DFT results

| formula | symmetry | system | expt. | theory | remark | result |
|---|---|---|---|---|---|---|
| In | Im-3m | (111) surface, 9.9 Å film | - | PBE+D3(BJ) | doubtful | mean density of states in a window of roughly ±0.2 eV centred on EF 0.374 states/eV per atom |
| CdHgZn2Se4 | Pm | - | - | MACE-MPA-0+D3(BJ) (machine-learned potential) | - | VRH shear modulus G 15.88 GPa; VRH-averaged elastic modulus E 43.28 GPa; ω_max(Γ) of the simulation cell 206.5 cm-1 |
| Na3As-type Rb3Sb | - | (0001) surface, d_slab = 16.7 Å | bulk Rb3Sb (β, Fm-3m): band gap 1.0 eV | HSE06@PBE | - | calculated lowest direct band-gap energy E_dir 0.910 eV |
| WMoS3Se | Cm | - | - | vdW-DF-cx | doubtful | effective mass of electrons 0.59 m₀ |
| SnSi5C4Ge2 | P3m1 | - | - | DFT (LDA) | - | mean density of states in a window of roughly ±0.4 eV centred on EF 0.147 states/eV per atom |
| RuAl2 | I4/mmm | - | - | MACE-MPA-0+D3(BJ) (machine-learned potential) | - | formation energy from the elements -0.73 eV/atom |
| PbCdSeTe | R3m | (11-20) surface, 6.4 Å film | - | rev-vdW-DF2 | - | ionisation energy 5.00 eV |
| In2GaSb3 | I-4m2 | - | - | r2SCAN+D4 | doubtful: it includes the strain energy of another functional's geometry | formation energy from the elements -0.20 eV/atom |
| Cd3CoS4 | Amm2 | - | - | DFT-PBE | - | a-axis length 4.064 Å; cell length b 8.167 Å; c-axis lattice parameter 11.56 Å; mass density 4.537 g/cm3; mean nearest-neighbor separation 2.426 Å; mean S–neighbor distance (4 nearest neighbors) 2.502 Å |
| VO2(R) | - | (001) surface, d_slab = 7.0 Å | - | PBE+D2 | - | mean density of states in a window of roughly ±0.2 eV centred on EF 0.453 states/eV per atom; spin polarization ratio near the Fermi energy 88.79 %; largest local magnetic moment (spin contribution) 0.683 μ_B |
| alpha-MoO3 | Pnma | two-dimensional crystal, 1 monolayer | bulk MoO3 (Pnma): optical gap 3.1 eV (commercial sample, approximate, optical absorption edge) | rev-vdW-DF2 | - | calculated electronic band gap 1.66 eV |
| GaAl4BAs6 | Cm | - | - | PET-OMat-S (machine-learned potential) | - | formation energy from the elements -0.28 eV/atom |
| Sn2PbO4 | P4_2/mbc | - | - | DFT-PBE | doubtful: it includes the strain energy of another functional's geometry | energy relative to the composition-weighted average of Pb3O4 and Sn3O4 in their P42/mbc forms 178.3 meV/atom |
| NbWTe4 | - | two-dimensional crystal | - | DFT-PBE | - | work function φ 4.91 eV |
| La2MnGa6 | - | (111) film, about 10 Å thick (on the ordered crystal's own axes) | - | DFT-PBE | - | mean density of states in a window of roughly ±0.2 eV centred on EF 0.601 states/eV per atom; spin polarization ratio near the Fermi energy 8.83 %; largest local magnetic moment (spin contribution) 2.486 μ_B |
| Mg4S3Te | Pm | Br substituting for Te (Br_Te) (site 2 of 2), substituted fraction x = 1/4 | - | r2SCAN+D3(BJ)-ATM | - | net spin magnetization integrated over the cell 1 μ_B; largest local magnetic moment (spin contribution) 0.065 μ_B |